DFT results

compound & system & theory & remark & core-level C 1s binding-energy shift (relative to C bonded to N and 3 C in gaseous W(NtBu)2(NMe2)2) [eV] \\
\hline
alpha-quartz SiO$_2$(0001) bearing 9.7 geminal silanol groups per square nanometer & C atom (in C12H31N4W; bonded to N and 3 C; one of 2 alike) of reacted W(NtBu)2(NMe2)2 (turned into C12H31N4W (with H from the slab, on O)), θ = 0.70 nm⁻² & PBEsol ΔSCF on r2SCAN+rVV10 geometries & not checked against measurements; other products may be lower & 0.23 \\